crystal & case & method & remark & s-orbital spin population in the atom's PAW sphere [electrons] & α minus β p-electron population in the atom's PAW sphere [electrons] & atomic d spin population ρ$_d$ within the PAW radius [electrons] \\
\hline
amorphous InGaZnO4 of low density (4.75 g/cm³) & Zn atom (neighbours O at 1.93, 1.95, 2.01 and 2.03 Å; nearest metal Zn at 2.81 Å; 2.49 Å from the defect) at an O vacancy (charge +1; the missing O was bonded to 2 In and 1 Ga; nearest metals In at 1.6 Å, Ga at 1.9 Å, Zn at 2.5 Å, In at 2.8 Å and Ga at 3.0 Å) & LAK on r2SCAN geometries & a learned potential made the glass; this form is never the stable one in HSE06 & -0.004 & -0.003 & 0.013 \\